We ran r2SCAN+rVV10 on AgP15 [P-1] (at 300 K) and found that its median mean free path (MFP) of heat-conducting phonons is 19 nm, its median group velocity vg of the heat carriers is 2.7 km s⁻¹ and its κ-weighted median phonon relaxation time is 6.2 ps.
We ran DFT (r2SCAN) on Na2BeB2O5 [C2/c] (at 600 K) and found that its median group speed of heat-carrying modes in the direction of poorest heat conduction is 1.7 km s⁻¹ and its median relaxation time τ of the heat carriers in the most thermally resistive direction is 0.97 ps.